Computed values

GaSb, using the InSb cell parameters
functional: PBE
Hill-averaged shear modulus GH: 20.39 GPa
aggregate Young's modulus Y (VRH): 42.21 GPa
C11: 38.01 GPa
C12: 3.69 GPa
C44: 22.88 GPa
ν_VRH: 0.035
observed: unstrained GaSb (zincblende, F-43m): shear modulus 35.4 GPa (isotropic polycrystal average), Young's modulus 88 GPa (isotropic polycrystal average), Poisson's ratio 0.31

YScB2S6 (R-3, #148)
functional: PET-OMat-S+D3(BJ) (machine-learned potential)
Hill-averaged shear modulus GH: 28.00 GPa
aggregate Young's modulus Y (VRH): 74.64 GPa
C11: 131.3 GPa
C12: 65.02 GPa
C13: 55.72 GPa
C33: 80.82 GPa

InAl2Sb3 (P3m1, #156)
functional: PBEsol
Hill-averaged shear modulus GH: 26.21 GPa
aggregate Young's modulus Y (VRH): 67.04 GPa
C11: 90.05 GPa
C12: 33.14 GPa
C13: 28.09 GPa

ordered In0.2Al0.8P (R3m, #160)
functional: PET-OMAD-S (machine-learned potential)
Hill-averaged shear modulus GH: 38.78 GPa
aggregate Young's modulus Y (VRH): 99.88 GPa
C11: 137.4 GPa
C12: 52.63 GPa
C13: 43.87 GPa
C33: 150.8 GPa

ordered Si0.5Ge0.5 (Imm2, #44)
functional: PBEsol
Hill-averaged shear modulus GH: 55.73 GPa
aggregate Young's modulus Y (VRH): 136.0 GPa
ν_VRH: 0.220
empirical Vickers hardness estimate: 8.416 GPa
polycrystalline longitudinal sound velocity: 6.317 km s⁻¹

InGaTiAs3 (P3m1, #156)
functional: SevenNet-0 (machine-learned potential)
Hill-averaged shear modulus GH: 14.06 GPa
aggregate Young's modulus Y (VRH): 38.32 GPa
C11: 64.06 GPa
C12: 37.49 GPa
C13: 33.51 GPa
C33: 82.63 GPa

YAl3O6 (R3, #146)
functional: MACE-MPA-0+D3(BJ) (machine-learned potential)
Hill-averaged shear modulus GH: 102.7 GPa
aggregate Young's modulus Y (VRH): 261.6 GPa
C11: 375.0 GPa
C12: 155.5 GPa
C13: 98.22 GPa
C33: 305.1 GPa

Ga2BSbAs2 (P3m1, #156)
functional: PET-OMAD-S (machine-learned potential)
Hill-averaged shear modulus GH: 43.64 GPa
aggregate Young's modulus Y (VRH): 109.3 GPa
C11: 138.2 GPa
C12: 42.42 GPa
C13: 36.14 GPa
C33: 156.3 GPa

HgZn3S2Se2 (P3m1)
functional: r²SCAN
Hill-averaged shear modulus GH: 25.77 GPa
aggregate Young's modulus Y (VRH): 68.34 GPa
C11: 98.68 GPa
C12: 49.30 GPa
C13: 41.50 GPa

Ba2ZrTiO6 (P4mm)
functional: SevenNet-0 (machine-learned potential)
Hill-averaged shear modulus GH: 78.92 GPa
aggregate Young's modulus Y (VRH): 197.4 GPa
C11: 267.8 GPa
C12: 86.66 GPa
C13: 80.67 GPa
C33: 179.5 GPa

GeSi9 (I-4m2)
functional: MACE-MPA-0 (machine-learned potential)
Hill-averaged shear modulus GH: 47.93 GPa
aggregate Young's modulus Y (VRH): 120.9 GPa
C11: 159.4 GPa
C12: 29.00 GPa
C13: 63.87 GPa
C33: 126.5 GPa

B5N2As3 (Imm2)
functional: PET-MAD-S 1.6 (machine-learned potential)
Hill-averaged shear modulus GH: 90.82 GPa
aggregate Young's modulus Y (VRH): 235.6 GPa

Co4Pd (Cmcm, #63)
functional: SevenNet-l3i5 (machine-learned potential)
Hill-averaged shear modulus GH: 52.84 GPa
aggregate Young's modulus Y (VRH): 146.2 GPa

PbSiC2 (R3m)
functional: LDA
Hill-averaged shear modulus GH: 99.45 GPa
aggregate Young's modulus Y (VRH): 243.6 GPa
C11: 293.5 GPa
C12: 78.12 GPa
C13: 59.86 GPa

ordered Cd0.5Zn0.5S (P-4m2, #115)
functional: PBEsol
Hill-averaged shear modulus GH: 24.43 GPa
aggregate Young's modulus Y (VRH): 65.66 GPa
C11: 109.1 GPa
C12: 38.33 GPa
C13: 60.95 GPa

antiperovskite Ca3PbO (Pm-3m, #221)
functional: PBEsol
Hill-averaged shear modulus GH: 47.75 GPa
aggregate Young's modulus Y (VRH): 112.0 GPa
C11: 112.0 GPa
C12: 29.61 GPa
C44: 52.69 GPa

cubic RbNiF3
functional: SevenNet-l3i5 (machine-learned potential)
Hill-averaged shear modulus GH: 42.14 GPa
aggregate Young's modulus Y (VRH): 108.0 GPa
maximum zone-centre vibrational frequency of the computational cell: 468.7 cm-1
ν_VRH: 0.281
polycrystalline longitudinal sound velocity: 5.415 km s⁻¹
polycrystalline transverse sound velocity: 2.986 km s⁻¹

ordered Cs0.5Rb0.5Au (P4/mmm, #123)
functional: PET-OMat-S (machine-learned potential)
Hill-averaged shear modulus GH: 6.85 GPa
aggregate Young's modulus Y (VRH): 17.06 GPa
C11: 21.18 GPa
C12: 6.22 GPa
C13: 6.51 GPa
C33: 19.90 GPa

TaWAs4 (Cmmm, #65)
functional: PET-OMAD-S (machine-learned potential)
Hill-averaged shear modulus GH: 77.45 GPa
aggregate Young's modulus Y (VRH): 198.4 GPa

ZnO
functional: PBEsol
Hill-averaged shear modulus GH: 39.33 GPa
aggregate Young's modulus Y (VRH): 108.3 GPa
C11: 201.7 GPa
C12: 125.6 GPa
C13: 112.2 GPa
observed: shear modulus 44.2 GPa (zincite, polycrystal, 298 K, 99% dense, ultrasonic interferometry), Young's modulus 120 GPa (303 K), C11 209 GPa (bulk), C12 121.1 GPa (zincite, single crystal, 298 K), C13 105.1 GPa (zincite, single crystal, 298 K)

HfV2O6 (C222, #21)
functional: PET-OMat-S (machine-learned potential)
Hill-averaged shear modulus GH: 10.09 GPa
aggregate Young's modulus Y (VRH): 23.46 GPa

Pd3Ni3GeSi2 (P-6, #174)
functional: SevenNet-l3i5 (machine-learned potential)
Hill-averaged shear modulus GH: 43.19 GPa
aggregate Young's modulus Y (VRH): 119.8 GPa
C11: 228.1 GPa
C12: 147.3 GPa
C13: 158.9 GPa
C33: 212.6 GPa

ordered Cs0.5Na0.5Cl (Cmcm, #63)
functional: PET-OMat-S (machine-learned potential)
Hill-averaged shear modulus GH: 6.28 GPa
aggregate Young's modulus Y (VRH): 16.57 GPa
ν_VRH: 0.318
polycrystalline longitudinal sound velocity: 2.848 km s⁻¹
polycrystalline transverse sound velocity: 1.470 km s⁻¹
elastic Debye temperature θD: 153.8 K

1T-ZrSe2 (P-3m1, #164), using the SnSe2 cell parameters
functional: PBE+D3(BJ)
Hill-averaged shear modulus GH: 23.66 GPa
aggregate Young's modulus Y (VRH): 55.99 GPa
C11: 95.86 GPa
C12: 15.27 GPa
C13: 7.06 GPa

In5NP3As (P1), P1 order
functional: GFN1-xTB (tight binding)
Hill-averaged shear modulus GH: 22.89 GPa
aggregate Young's modulus Y (VRH): 61.21 GPa
maximum zone-centre vibrational frequency of the computational cell: 411.7 cm-1
energy relative to the Cm ordering: -5.292 meV per atom

MgCd2Mn3Te6 (P4/mmm)
functional: MACE-MPA-0 (machine-learned potential)
Hill-averaged shear modulus GH: 21.65 GPa
aggregate Young's modulus Y (VRH): 56.34 GPa
C11: 75.53 GPa
C12: 36.26 GPa
C13: 30.15 GPa
C33: 80.91 GPa

Pb4ZnSe5 (I4/mmm, #139)
functional: GFN1-xTB (tight binding)
Hill-averaged shear modulus GH: 29.74 GPa
aggregate Young's modulus Y (VRH): 78.87 GPa
C11: 134.9 GPa
C12: 98.59 GPa
C13: 27.07 GPa
C33: 123.7 GPa

TaTiO4 (Pmmm, #47)
functional: PET-OMat-S (machine-learned potential)
Hill-averaged shear modulus GH: 92.99 GPa
aggregate Young's modulus Y (VRH): 244.2 GPa
ν_VRH: 0.313
polycrystalline longitudinal sound velocity: 6.958 km s⁻¹
polycrystalline transverse sound velocity: 3.628 km s⁻¹
elastic Debye temperature θD: 535.9 K

NaBiSe2 (R-3m, #166)
functional: SevenNet-l3i5+D3(BJ) (machine-learned potential)
Hill-averaged shear modulus GH: 19.14 GPa
aggregate Young's modulus Y (VRH): 49.30 GPa
C11: 71.51 GPa
C12: 26.91 GPa
C13: 26.66 GPa
C33: 50.35 GPa

LaLuH6 (R-3m, #166)
functional: PET-OMat-S (machine-learned potential)
Hill-averaged shear modulus GH: 32.17 GPa
aggregate Young's modulus Y (VRH): 85.57 GPa
C11: 169.8 GPa
C12: 49.03 GPa
C13: 28.34 GPa
C33: 204.7 GPa

Pb6SeTe5 (C2/m, #12)
functional: PET-OMAD-S (machine-learned potential)
Hill-averaged shear modulus GH: 20.03 GPa
aggregate Young's modulus Y (VRH): 52.19 GPa
ν_VRH: 0.303
polycrystalline longitudinal sound velocity: 2.915 km s⁻¹
polycrystalline transverse sound velocity: 1.551 km s⁻¹
elastic Debye temperature θD: 161.6 K

cubic antiperovskite Rb3AuO
functional: SevenNet-0 (machine-learned potential)
Hill-averaged shear modulus GH: 10.22 GPa
aggregate Young's modulus Y (VRH): 26.14 GPa
C11: 34.75 GPa
C12: 12.17 GPa
C44: 9.56 GPa
ν_VRH: 0.279